Computed values

| Crystal | System | Method | Remark | Zinc-67 quadrupolar coupling C_Q [MHz] |
|---|---|---|---|---|
| amorphous InGaZnO4 of low density (5.24 g/cm³) | Zn atom (bonded to 4 O at 1.96 to 2.14 Å), defect-free, quenched sample 5 | LAK on r²SCAN geometries | such values missed their lab check; a learned potential made the glass | 18.8 |
| amorphous In-Zn-O with In:Zn = 1:3 | Zn atom (bonded to 5 O; 2.87 Å from the defect) at interstitial H (charge +1; as a hydroxyl; nearest metals Zn at 2.2 Å, Zn at 2.3 Å, In at 2.7 Å, In at 2.8 Å and Zn at 2.9 Å) | HSE06 on r²SCAN geometries | such values missed their lab check; a learned potential made the glass | 18.4 |
| amorphous In-Ga-Zn-O (In:Ga:Zn = 5:1:3) | Zn atom (bonded to 5 O; to 4 O without the defect; 2.87 Å from the defect) at an O vacancy holding one H (charge -1; as H on metal; the missing O was bonded to 1 Ga and 2 Zn; nearest metals In at 1.6 Å, In at 1.8 Å, Zn at 1.9 Å, Zn at 3.5 Å and In at 3.6 Å) | LAK on r²SCAN geometries | such values missed their lab check; a learned potential made the glass; it may ionize in a larger cell; metals trap two of the electrons, and in HSE06 such forms are almost never as stable as charge +1 | 17.8 |